Computed values

GGA-PBEsol predicts that NaCl-type SrO with 2 Mg substituted for Sr per 16 formula units (one quasi-random cell, stress-free, space group Cm, pseudocubic axes a ≤ b ≤ c) (remark: not checked against measurements; includes local shifts around the defects) has an average Sr polar off-centering along a of 0.014 Å, an average polar displacement of Sr along b of 0.037 Å and a site-averaged Sr polar displacement δ_c of 0.037 Å.